First-principles data

| Compound | Space group | Case | observed | Method | Result |
|---|---|---|---|---|---|
| PtPdAu2 | P2/m | - | - | PET-MAD-S 1.6 (machine-learned potential) | bulk modulus 163 GPa |
| FePt2Ni | P4/mmm | +3% biaxial strain in the (110) plane | - | GGA-PBEsol | net moment 1.2 μB per atom |
| Ta3Nb3AsP5 | Cm | -3.6% uniaxial strain along [001] | - | GGA-PBEsol | longest distance from Nb to its first shell of neighbours 2.578 Å; mean transverse strain 1.265 % |
| MoTe2 (molybdenum(IV) telluride) | - | freestanding sheet, -0.8% uniaxial strain in its plane, at right angles to a shortest lattice vector | - | DFT-LDA | lowest optical phonon at the zone centre (negative if imaginary) 120.0 cm⁻¹ |
| 21R-carborundum | R3m | +1.6% biaxial strain in the (0001) plane | unstrained SiC (alpha, wurtzite, P63mc): electron mass = 0.6 m_e (300 K) | GFN1-xTB (tight binding) | mean electron mass 0.58 electron masses |
| Sc3Al2N5 | R-3m | +2.4% biaxial strain in the (0001) plane, other dimensions held | - | PET-OMat-S+D3(BJ) (machine-learned potential) | energy relative to the unstrained cell 19.54 meV/atom; mean in-plane stress, positive in tension 12.28 GPa |
| InGaS2 | - | freestanding sheet, on the lattice of InGaSe2 | - | HSE03 | computed band gap 1.7 eV |
| ilmenite-type cadmium metastannate | - | - | band gap = 3.07 eV (ilmenite) | PBE0@PBE | computed band gap 3.2 eV |
| ScZnInO4 | R3m | +1% biaxial strain in the (0001) plane | - | GGA-PBEsol | volume 13 Å³ per atom |
| K4NaCl5 | I4/mmm | at 4 GPa | - | GGA-PBE | computed band gap 5.4 eV |
| TiNiSi | F-43m | -1.2% biaxial strain in the (110) plane | - | GGA-PBE | energy relative to the unstrained cell 4.588 meV/atom; mean in-plane stress, positive in tension -4.053 GPa |
| CuCo2CrO4 | C2/m | - | - | DFT-LDA | density of states within about 0.2 eV of the Fermi level 0.287 states/eV per atom; spin polarisation near the Fermi level 8.17 %; largest spin moment on one atom 3.379 μB |